According to HSE06, a vacant P lattice site in zinc-blende indium(III) phosphide (F-43m, cubic) (defect charge of +3) (remark: a lower structure may have been missed; this charge state may not be the stable one) has an indium–vacancy separation for the 4 closest indium atoms of 3.13 Å.